{"compound": "Cu₂MnGeS₄", "space_group": "I4̄2m", "system": "point defect Hg(Cu), 1 in 8", "method": "MACE-MPA-0+D3(BJ) (machine-learned potential)", "energy of substitution [eV]": 1.0}
{"compound": "Ca₃Zn", "space_group": "Cmcm", "system": "point defect Hf(Ca) (6-fold site), 1 in 18", "method": "optB88-vdW", "remark": "doubtful: it includes the strain energy of another functional's geometry", "energy of substitution [eV]": 1.4}
{"compound": "Rh₃GeBi₂", "space_group": "Cm", "system": "point defect Cd(Bi), 1 in 12", "method": "r2SCAN+SOC", "remark": "doubtful: it includes the strain energy of another functional's geometry", "energy of substitution [eV]": 0.3}
{"compound": "In₅GaP₅As", "space_group": "Cm", "system": "point defect S(P) (site 5 of 5), 1 in 15", "method": "DFT-PBEsol", "remark": "doubtful", "energy of substitution [eV]": -0.2}
{"compound": "MgY₂Rh", "space_group": "P4/mmm", "system": "point defect In(Mg), 1 in 8", "method": "PET-OMat-S (machine-learned potential)", "energy of substitution [eV]": -1.0}
{"compound": "Y₆In₂C", "space_group": "Fm3̄m", "system": "point defect N(C), 1 in 4", "method": "DFT (LDA)", "remark": "doubtful: it includes the strain energy of another functional's geometry", "energy of substitution [eV]": -3.0}
{"compound": "Si₂CN₄", "space_group": "Pc", "system": "point defect Mg(Si), 1 in 8", "method": "WC", "remark": "doubtful: it includes the strain energy of another functional's geometry", "energy of substitution [eV]": 4.2}
{"compound": "Mg2HfSnO6", "space_group": "R3", "system": "V substituting for Hf, 1 in 4", "method": "DFT-r2SCAN", "energy of substitution [eV]": 4.0}
{"compound": "rock-salt gallium monotelluride", "system": "point defect Pb(Ga), 1 in 27", "method": "DFT (LDA)", "remark": "doubtful: it includes the strain energy of another functional's geometry", "energy of substitution [eV]": 0.3}
{"compound": "Ca₃Ag₈", "space_group": "Im3̄m", "system": "point defect Au(Ag) (6-fold site), 1 in 32", "method": "DFT-PBEsol", "energy of substitution [eV]": -0.5}
{"compound": "AgCuHgSiSe4", "space_group": "I-4", "system": "Au substituting for Hg, 1 in 4", "method": "DFT-PBEsol", "energy of substitution [eV]": 0.8}
{"compound": "L12 TiAl3", "space_group": "Pm-3m", "system": "Co substituting for Ti, 1 in 8", "method": "DFT-PBEsol", "energy of substitution [eV]": 1.1}
{"compound": "δ-Pd₂Al₃", "system": "point defect Y(Pd), 1 in 18", "method": "DFT (LDA)", "remark": "doubtful: it includes the strain energy of another functional's geometry", "energy of substitution [eV]": 3.7}
{"compound": "La₅Si₃O", "space_group": "P6₃/mcm", "system": "point defect S(O), 1 in 4", "method": "mBEEF", "remark": "doubtful: it includes the strain energy of another functional's geometry", "energy of substitution [eV]": 2.0}
{"compound": "Hf₃GeO₈", "space_group": "I4̄2m", "system": "point defect Ga(Ge), 1 in 4", "method": "PET-OMat-S+D3(BJ) (machine-learned potential)", "energy of substitution [eV]": 0.9}
{"compound": "HfTaN", "space_group": "P4/nmm", "system": "point defect Bi(Ta), 1 in 8", "method": "DFT-r2SCAN", "energy of substitution [eV]": 3.2}
{"compound": "Rb₂Cu₂TiTe₄", "space_group": "C222", "system": "point defect Zn(Cu) (site 2 of 2), 1 in 8", "method": "MACE-MPA-0 (machine-learned potential)", "energy of substitution [eV]": -0.3}
{"compound": "CaYRh4Ge4", "space_group": "P4/mmm", "system": "Zr substituting for Y, 1 in 4", "method": "PET-OMAD-S (machine-learned potential)", "energy of substitution [eV]": 1.2}
{"compound": "MAX-phase Mo₂GaC", "system": "point defect Mg(Ga), 1 in 8", "method": "DFT-PBEsol", "energy of substitution [eV]": 0.5}
{"compound": "InAlS₂", "space_group": "Ima2", "system": "point defect Sn(Al), 1 in 8", "method": "SG4", "remark": "doubtful: it includes the strain energy of another functional's geometry", "energy of substitution [eV]": 2.5}
{"compound": "AgH₃NBr", "space_group": "P2₁/m", "system": "point defect C(N), 1 in 12", "method": "optB88-vdW", "remark": "doubtful: it includes the strain energy of another functional's geometry", "energy of substitution [eV]": 2.6}
{"compound": "orthorhombic beryllium silicon nitride", "space_group": "Pna2₁", "system": "point defect Cr(Si), 1 in 8", "method": "DFT-HSE06", "energy of substitution [eV]": 3.3}
{"compound": "Ca₄Au₅Si₃", "space_group": "Cm", "system": "point defect Ge(Si) (site 3 of 3), 1 in 9", "method": "PET-OMat-S (machine-learned potential)", "energy of substitution [eV]": -0.1}
{"compound": "HfTi₂Al₄", "space_group": "I4/mmm", "system": "point defect Pb(Al), 1 in 16", "method": "DFT-PBEsol", "energy of substitution [eV]": 1.0}